Ti<sub>2</sub>HfSr<sub>3</sub>O<sub>9</sub> [No. 123] by MACE-MPA-0 (machine-learned potential) => heat of formation -3.36 eV/atom
PdCo5GeSi5 [Pmm2] by WC (remark: doubtful: it includes the strain energy of another functional's geometry) => heat of formation -0.40 eV/atom
SnCoCu<sub>2</sub>Te<sub>4</sub> [No. 5] by DFT (PBE) => heat of formation -0.08 eV/atom
AlLaO<sub>3</sub> [No. 140] by DFT-LDA => heat of formation -3.66 eV/atom; vs observed: La2Al2O6 (R-3c): formation enthalpy = -3588 kJ/mol (298 K)
Zr<sub>3</sub>GeO<sub>8</sub> [No. 25] by SevenNet-0 (machine-learned potential) => heat of formation -2.82 eV/atom
Cd<sub>3</sub>ZnBe<sub>2</sub>O<sub>6</sub> [No. 1] by DFT (PBEsol) => heat of formation -1.57 eV/atom
NbSnBaKO<sub>6</sub> [No. 216] by r2SCAN meta-GGA => heat of formation -2.67 eV/atom
Mo<sub>4</sub>CrZrN<sub>6</sub> [No. 156] by DFT-LDA (remark: doubtful: it includes the strain energy of another functional's geometry) => heat of formation -1.17 eV/atom
SnZnO<sub>2</sub> [No. 99] by vdW-DF-cx => heat of formation -1.33 eV/atom
TaRuSr<sub>2</sub>O<sub>6</sub> [No. 123] by MACE-MPA-0 (machine-learned potential) => heat of formation -2.58 eV/atom
Ca<sub>3</sub>PBi [No. 187] by DFT (PBE) => heat of formation -0.79 eV/atom
BaPbZr2O6 [P4/mmm] by WC => heat of formation -3.13 eV/atom
Co<sub>7</sub>Mn [No. 123] by SevenNet-l3i5 (machine-learned potential) => heat of formation 0.05 eV/atom
ZnCdTe<sub>2</sub> [No. 156] by PET-OMAD-S (machine-learned potential) => heat of formation -0.37 eV/atom
Pt<sub>4</sub>GeSi [No. 12] by MACE-MPA-0 (machine-learned potential) (remark: doubtful) => heat of formation -0.56 eV/atom
Zn<sub>3</sub>CdO<sub>4</sub> [No. 121] by DFT (PBEsol) => heat of formation -1.35 eV/atom
RuNiGeSi [Pmn21] by MACE-MPA-0 (machine-learned potential) => heat of formation -0.44 eV/atom
Zn<sub>5</sub>Mg<sub>3</sub>O<sub>8</sub> [No. 38] by MACE-MPA-0 (machine-learned potential) => heat of formation -2.00 eV/atom
La2NiSiSe6 [P4/mmm] by DFT (PBEsol) => heat of formation -0.94 eV/atom
TaHfCN [No. 156] by SevenNet-l3i5 (machine-learned potential) => heat of formation -1.13 eV/atom
Ga<sub>3</sub>In<sub>2</sub>NAs<sub>4</sub> [No. 160] by PET-MAD-S 1.6 (machine-learned potential) => heat of formation -0.29 eV/atom
PtMo<sub>3</sub> [No. 221] by DFT (PBEsol) => heat of formation -0.11 eV/atom
L10 MnIr [P4/mmm] by DFT (PBE) => heat of formation -0.25 eV/atom
CaSrH<sub>4</sub> [No. 31] by SevenNet-l3i5 (machine-learned potential) => heat of formation -0.53 eV/atom